formula, space group, functional, remark, result
Li2CaThTe4, "P2/m, #10", optB86b-vdW, doubtful: it includes the strain energy of another functional's geometry, enthalpy of formation -1.26 eV atom⁻¹
BaPdSnSi2, "I4mm, #107", MACE-MPA-0 (machine-learned potential), without LO-TO splitting, highest Γ-point phonon frequency 260 cm^-1